DFT results

Crystal; Space group; System; Method; Remark; Result
one Mn atom on substrate-free monolayer 1H-WSe₂ with a W-centred vacancy including three of its first-shell Se atoms (cut from the top face); -; -; rev-vdW-DF2 on r2SCAN+rVV10 geometries; the same calculation in r2SCAN+rVV10 missed its lab check; "−ΔE_ads at the most stable site, relative to the free atom 4.34 eV; energy at the top of the pass-through barrier, relative to the atom far from the sheet -4.20 eV; energy relative to an adatom on the pristine sheet at its deepest site -3.98 eV; saddle-point energy for permeation through the sheet, relative to an adatom on the pristine sheet -3.83 eV"
amorphous InGaZnO_x (In/Ga/Zn molar ratio 5/1/6); -; H on metal at an O vacancy holding two H (charge 0); LAK on r2SCAN geometries; "such values missed their lab check, which had only other elements; a learned potential made the glass; some sites include a lasting rearrangement of the glass"; "mean magnitude of the ²H quadrupolar coupling constant C_Q over 8 sites 0.058 MHz; minimum magnitude of the ²H quadrupolar coupling constant C_Q over 8 sites 0.038 MHz; largest ²H NMR quadrupolar coupling magnitude C_Q in a set of 8 sites 0.087 MHz; SD (1σ) of abs(C_Q) for ²H over 8 sites 0.018 MHz"
bcc-Nb Σ17(334) STGB ([11̄0] tilt axis); -; -; DFT (r2SCAN); not checked against measurements; "W_sep referenced to bulk-cut surfaces after relaxation 3.96 J m⁻²; energy per unit area to cleave the defect-free crystal along the boundary planes 5.08 J m⁻²"
amorphous SiO2 with 4.1 OH per nm²; -; "N atom (in H8NSi3; bonded to 3 Si) of the adsorbed product of the step O-H* + SiH3(NSi2H6) → O-SiH2(NSi2H6)* + H2, coverage 0.69 per nm²"; HSE06 ΔSCF on r2SCAN+rVV10 geometries; "not checked against measurements; one small patch, and a learned potential made the glass; the surface is metastable, as it has a lower form; the product may have lower forms"; N 1s BE shift from N with 3 bonded Si neighbors in SiH₃(NSi₂H₆) vapor -0.25 eV
perovskite SrTiO₃:Hf (1 Hf_Ti per 4 f.u.); -; (001)-oriented film under -2% epitaxial strain, P4 symmetry, pseudocubic axes a ≤ b, monodomain at 0 K and fixed strain; r2SCAN+rVV10 with PBEsol's Born charges and ε∞; "this method missed its lab check; for one orientation of the dopants; the cell is polar, so this may be a frozen ferroelectric's response; omits the quantum motion that keeps real SrTiO3 non-polar"; "secant permittivity along the film normal between ±1 MV/cm 40.2; P_ind normal to the film (E = 1 MV/cm, stiffer sense) 3.30 μC/cm²; stored energy density U (E = 1 MV/cm, out of plane, stiffer polarity) 1.60 J/cm³"
C; Fd-3m; vacancy of C, charge +1, spin 1/2, about C2v symmetry, nucleus: C with 4 C at 1.48 to 1.55 Å, 1.48 Å from the atom with the most spin, mean of 2 alike; DD-PBE0 on HSE06 geometries; -; "isotropic ¹³C hyperfine coupling constant -11.3 MHz; dipolar part of the ¹³C hyperfine interaction, (A∥ − A_iso)/2 2.12 MHz; Voronoi spin population of the atom 0.005 electrons"
Si dangling bond (backed by three O) with added H near the interface of SiO2 on Si(001) (model 3); -; d_int = 3.6 Å (in a-SiO₂, from interface #2); HISS; "one site in one model; a lower structure may be missing; the same calculation in HSE06 missed its lab check"; "detachment energy of hydrogen as a free atom, with the charge state staying at 0 4.30 eV; binding energy referenced to a single H atom in vacuum (p-type limit with EF at the Si VBM, positive for exothermic binding) 4.03 eV; energy gained on binding a free hydrogen atom when the Fermi level lies at silicon mid-gap 4.30 eV; H detachment energy to a free atom (electron chemical potential at the Si conduction band bottom, positive if bound) 4.30 eV"
α-GeSe; Pnma; substitutional Ni on the Ge site (Ni_Ge), using elemental reference phases for the atomic chemical potentials; r2SCAN+rVV10 with HSE06 band edges; not checked against measurements; "defect formation enthalpy with the Fermi energy at midgap 0.67 eV; most stable charge state with the Fermi level at midgap -1 e"
pristine tungsten (100) surface; -; one impact of a neutral 8 eV He atom, incident along the normal, on a line that passes 1.27 Å from W at the top and 1.01 Å from W 1.5 Å below the top, slab at 0 K; r2SCAN molecular dynamics; "not checked against measurements; one trajectory, not a mean"; number of ruptured substrate bonds in the final configuration 0.00
atomic N adlayer on Ni(111); -; slab area 0.85 × 10⁻¹⁴ cm² per cell; r2SCAN+rVV10//rev-vdW-DF2; "not checked against measurements; the surface itself rearranges; at best metastable in rev-vdW-DF2"; average formation energy per adsorbate at a coverage of 14.2 nm⁻², relative to gas-phase N₂ 0.32 eV
monoclinic ZrO2; P21/c; C on O's site next to C on O's site, charge -2, on the O site with 4 Zr at 2.15 to 2.27 Å and the O site with 3 Zr at 2.05 to 2.16 Å; DFT (r2SCAN); such values missed their lab check; "initial-state O 1s core-level binding-energy shift relative to the perfect crystal (single atom 3.4 Å from the defect center, lower value of the 2 inequivalent sites at that distance) -0.34 eV; O 1s BE shift vs. defect-free bulk in the initial-state approximation (single atom 3.4 Å from the defect centre, higher-valued of 2 environments at this distance) -0.22 eV; initial-state ΔBE(O 1s) vs. defect-free crystal (single atom at r = 3.6 Å from defect center) -0.34 eV; initial-state ΔBE(O 1s) vs. defect-free crystal (single atom at r = 4.6 Å from defect center) -0.49 eV; initial-state ΔBE(O 1s) vs. defect-free crystal (single atom at r = 5.2 Å from defect center) -0.65 eV; initial-state ΔBE(O 1s) vs. defect-free crystal (single atom at r = 5.3 Å from defect center) -0.55 eV"
Y₃Al₅O₁₂ garnet; -; Cl at an interstitial site (Clᵢ), using elemental reference phases for the atomic chemical potentials; r2SCAN with HSE06 band edges; "a lower state may be missing; the guest may have taken a host atom's site; not checked against measurements"; "defect formation enthalpy with the Fermi energy at midgap 5.37 eV; most stable charge state with the Fermi level at midgap -1 e"
Si; -; Se–vacancy pair (Se_Si–Va_Si), charge -1, spin 1/2, about Cs symmetry, nucleus: Se with 3 Si at 2.43 Å, part of the defect, 3.61 Å from the atom with the most spin; hybrid DFT (HSE06); "sensitive to the k-mesh; rough, as it's sensitive to the k-mesh; the isotropic part lacks core polarization; in a test radical the isotropic part was over 25% off the all-electron value"; "isotropic ⁷⁷Se hyperfine coupling constant -13.0 MHz; ⁷⁷Se anisotropic HFCC A_dip (A∥ = A_iso + 2A_dip) -0.48 MHz"
amorphous Ga₂O₃; -; O atom (bonded to 3 Ga at 1.86 to 1.96 Å) (the higher in coupling of 2 such), quenched sample no. 3, free of defects; r2SCAN with semicore states; "such values missed their lab check; a learned potential made the glass"; C_Q (e²qQ/h) of ¹⁷O 5.59 MHz
[Zn(C₃H₃O₄)(H₂O)₅]+ in water; -; "octahedral, singlet, ligand bound by 1 carboxyl O, protonated at carboxyl O; ligand, in any protonation state: malonate"; ωB97M-V/SMD//B3LYP-D4 with no outer waters; -; "energy of the highest occupied molecular orbital -10.503 eV; LUMO eigenvalue (state may have diffuse character) 0.395 eV; continuum solvation energy -346.2 kJ mol⁻¹; dipole moment relative to the centre of mass 13.47 D"
Tl on Pd's site in amorphous Pd78Cu6Si16; -; mean over sites; PBEsol on r2SCAN geometries; "the same calculation in r2SCAN missed its lab check; a learned potential made the glass; only 2 sites gave a value; sites were chosen for an easy hop of the host's atom"; difference in vacancy-mediated diffusion activation energy from Pd self-diffusion, taken as barrier difference less vacancy binding energy -0.35 eV
SiH₂Cl₂-adsorbed hydroxylated wurtzite ZnO(0001) slab with 5.6 bridging OH/nm²; -; molecular adsorption, coverage 0.92 nm⁻²; HSE06-D3//r2SCAN+rVV10; "not checked against measurements; the slab has an unscreened polarization field; at best metastable, as a reacted form is lower in r2SCAN+rVV10; a bond of the surface opens"; adsorption energy, defined as E(adsorbate/surface) − E(surface) − E(free adsorbate) -1.90 eV
dissociative electron attachment to gas-phase MoCl₃Br₂ yielding Br⁻ and MoCl₃Br; -; -; CCSD(T)//ωB97X-D3(BJ); "not checked against measurements; some of this molecule's thresholds have a large triples correction"; thermodynamic threshold energy at 0 K -1.99 eV
ligand-exchange intermediate for InCl₃(g) + AlI₃(g) → InCl₂I(g) + AlClI₂(g); -; on the singlet surface, new bonds made with the old ones still present; ωB97M-V//ωB97X-D3(BJ); not checked against measurements; enthalpy relative to the separated reactants at 298 K -129.3 kJ mol⁻¹
cubic GaP; F4̄3m; S substituting for P at the (110) antiphase boundary, after lateral translation from the ideal structure, q = +1, ΔE = E(defect at fault) − E(defect in bulk); r2SCAN (VASP); not checked against measurements; "E_site at d = 1.0 Å from the fault center (neighbors: 1 P, 3 Ga) 0.569 eV; segregation energy at a site with 4 gallium neighbours, 2.9 Å from the fault centre -0.057 eV; segregation energy at a site with 4 gallium neighbours, 4.8 Å from the fault centre 0.009 eV; segregation energy at a site with 4 gallium neighbours, 6.8 Å from the fault centre -0.022 eV"
H_i near the a-Al₂O₃/bixbyite In₂O₃(001) interface; -; 7.3 Å into the bixbyite In2O3 from interface 1, bonded to 1 O at charge +1, bonded to 2 In at charge -1, Fermi level at the VBM of bixbyite In2O3, against H2 molecules; HISS; "one site in one model; not checked against measurements"; "formation energy, charge state 0 2.67 eV; formation energy, charge state -1 5.48 eV"
α-Al₂O₃; -; substitutional Sb on the Al site (Sb_Al), overall spin moment 1 μB when the defect charge is -3, 0 μB when it is -4, metastable arrangement when it is -4; DD-r2SCAN; "one charge is never the lowest (negative U); an unsure charge correction; such values missed their lab check"; "ΔE_rel at q = -3, initial geometry q = -4 1.71 eV; dimensionless Huang–Rhys coupling constant S for the defect relaxing in charge state -3 from its charge -4 geometry 41; effective vibrational energy ħΩ of the charge -3 state along the -3/-4 configuration coordinate 35 meV; ΔE_rel at q = -4, initial geometry q = -3 1.75 eV; dimensionless Huang–Rhys coupling constant S for the defect relaxing in charge state -4 from its charge -3 geometry 40; effective vibrational energy ħΩ of the charge -4 state along the -3/-4 configuration coordinate 38 meV"
the reaction Ti(NH3)Cl* → Ti(HCl)(NH2)* on N/Ti-terminated TiN(100); -; -; rev-vdW-DF2; -; "N-H separation at the saddle point for the dissociating bond 2.49 Å; d(Cl–H) at the transition state for the incipient bond 1.32 Å; modulus of the imaginary harmonic frequency of the transition structure on a rigid slab 355 cm^-1; q_Bader(ads) at the TS 0.31 e; E_ZPE(TS) − E_ZPE(IS) -0.17 eV"
orthorhombic TiSi₂; Fddd; Co solute, element-rich limits at μi = μi(pure element) or where a vacancy formation energy reaches zero, other compounds neglected; PBEsol on r2SCAN geometries; "the same calculation in r2SCAN missed its lab check; this route is in doubt"; "Ti-rich equilibrium activation enthalpy of diffusion via V_Ti, with its most stable site as the zero of energy 9.02 eV; activation energy for Si-vacancy-mediated diffusion at equilibrium under Ti-rich conditions, referenced to the most stable site 2.17 eV; activation energy for Ti-vacancy-mediated diffusion at equilibrium under Si-rich conditions, referenced to the most stable site 5.93 eV; Si-rich equilibrium activation enthalpy of diffusion via V_Si, with its most stable site as the zero of energy 5.11 eV"
pristine molybdenum (110) substrate; -; "O atom (in ClMoO2; bonded to Mo, and to 3 Mo of the surface; one of 2 alike) of reacted MoO2Cl2 (split into ClMo (on Mo), 2 × O (on Mo) and Cl (on Mo)), θ = 0.89 nm⁻²"; RPBE ΔSCF on r2SCAN+rVV10 geometries; "not checked against measurements; other products may be lower"; O 1s core-level shift (CLS) from O bound to Mo in gas-phase MoO₂Cl₂ after conversion to the vacuum scale by adding the adsorbate-free surface's work function -3.22 eV
gas-phase reaction ZnMeF → ZnF + Me; -; -; ωB97M-V//PBE0-D3(BJ); this method missed its lab check; "bond dissociation energy at 298 K (as an enthalpy) 322.0 kJ mol⁻¹; Gibbs energy change on reaction at 298 K and 1 bar 277 kJ mol⁻¹; Gibbs energy change on reaction at 500 K and 1 bar 247 kJ mol⁻¹; Gibbs energy change on reaction at 700 K and 1 bar 216 kJ mol⁻¹"
N2H4 adsorbed on chlorinated rutile TiO2(110), with 2.6 terminal Cl and 2.6 bridging Cl per nm²; -; coverage 0.87 per nm², intact; r2SCAN+rVV10; -; "length of the shortest adsorbate-to-surface N-Ti bond 2.31 Å; shortest H-bond distance r(H···O), adsorbate N-H donor 2.26 Å; largest change in d(N–N) from the free to the adsorbed molecule 0.022 Å; maximum change in N–H bond length upon adsorption 0.008 Å"
GaN; -; substitutional Ir on the Ga site (Ir_Ga); DD-RSH-CAM; -; "max. stable charge state q 2 e; lowest thermodynamically stable charge state -1 e"
free-standing HfO₂ slab (parent phase: monoclinic P21/c, orientation: (010), cation layers: 6); -; 1×2 in-plane supercell, unpassivated; r2SCAN+rVV10; not checked against measurements; "surface stress along the 5.09 Å cell edge (tensile positive) 0.91 N/m; in-plane surface stress normal to the 5.09 Å lattice vector (positive = tensile) 5.23 N/m; magnitude of the surface shear stress along the 5.09 Å cell edge 0.34 N/m"
a-InGaZnO₄ obtained at a quenching rate of 3 K ps⁻¹; -; "O atom (bonded to 2 In and 2 Zn; 3.64 Å from the defect) at an O vacancy holding one H (charge +1; as H on metal; the missing O was bonded to 1 Ga and 2 Zn; nearest metals Ga at 1.5 Å, Zn at 2.0 Å, Zn at 2.6 Å, Ga at 2.9 Å and Ga at 2.9 Å)"; DFT (r2SCAN); "not checked against measurements; a learned potential made the glass; includes a lasting rearrangement of the glass; without the cell's charged background, about 0.2 eV higher per unit of positive charge; with the core hole its sign may differ"; "O 1s binding energy shift in the initial-state approximation, relative to the O mean in the pristine film 0.18 eV; initial-state oxygen 1s core-electron binding energy minus that of the same atom without the defect 0.03 eV"
amorphous-like RuO₂ layer on Ru(0001) with 3.8 surface OH per nm² (modelling Ru's native oxide); -; inhibitor layer of butanethiol (bound by BuSH + OH* → C4H9S* + H2O), 1.57 nm² periodic slab, molecular surface concentration 0.6 nm⁻²; r2SCAN+rVV10; "one patch of a glass that a learned potential made; sensitive to the site"; "surface coverage θ from the molecules' van der Waals radii 0.20; maximum pinhole diameter 9.2 Å; average layer height above the surface, taken at the molecules' uppermost atoms 3.3 Å"
amorphous InGaO_x (In/Ga = 3/1); -; "O atom (bonded to 2 In and 1 Ga; 3.40 Å from the defect) at an O vacancy (charge 0; the missing O was bonded to 2 In and 1 Ga; nearest metals Ga at 1.6 Å, In at 2.2 Å, In at 2.6 Å, Ga at 3.0 Å and In at 3.6 Å)"; HSE06 on r2SCAN geometries; "such values missed their lab check; a learned potential made the glass"; C_Q (e²qQ/h) of ¹⁷O 4.83 MHz